First-principles data

Calculations on a surface Cu atom (bonded to 9 Cu, and to N of the adsorbate; 0.3 Å above the adsorbate-free surface's top heavy atom; Cu-Cu 2.52 to 2.71 Å, Cu-adsorbate N 2.34 Å) beside intact adsorbed W(NtBu)2(NMe2)2 on bare Cu(111) (coverage 0.67 per nm²) with PBEsol ΔSCF on r²SCAN+rVV10 geometries (remark: its lab check passed, but had no case like this) yield a Cu 2p3/2 core-level binding energy (CLBE, Fermi-level reference, aligned to one measured peak) of 932.53 eV and a Cu 2p3/2 chemical shift referenced to the substrate's own Cu 2p3/2 line of -0.28 eV.